Computed values

Within DFT (LDA), a (110) slab of aluminium nitride (AlN) (Fm-3m) (17.2 Å film) (remark: doubtful: it includes the strain energy of another functional's geometry) is found to have a surface energy of 3.8 J/m².
Neutral Pt_Si in PtTiSi (Pnma) (24-atom cell) was studied in DFT-PBEsol, where its mean outward shift of the defect site's first shell of neighbours equals 0.034 Å and its largest shift of a host atom equals 0.207 Å.
A (001) slab of silver(I) perrhenate scheelite (14.5 Å film) was studied in DFT-PBE, where its mean distance to the nearest neighbour equals 1.876 Å, its distance between the film's outermost nuclei equals 13.69 Å and its shortest distance between two atoms equals 1.731 Å.
Within DFT-PBEsol, Cd₆SSe₅ (R3) is found to have a calculated widest gap near the Fermi level of 0.708 eV and a calculated gap between filled and empty levels of 0.708 eV.
Within DFT-PBEsol, a (010) slab of Cd₃Se₂S (Cmc2₁) (7.4 Å film) is found to have an electron affinity of 4.4 eV.
Within RPBE, a (110) slab of AlCuCoTi (P4mm) (4.0 Å film) is found to have a work function of 3.8 eV.
A (010) slab of Al₂GeSiO₇ (Cm) (3.9 Å film) was studied in PBE0@PBE, where its ionization potential equals 7.5 eV.
Within DFT-PBEsol, TiGeSi₂O₈ (C2) is found to have a mean electronic relative permittivity of 2.653 and a long-wavelength refractive index (mean over directions) of 1.629.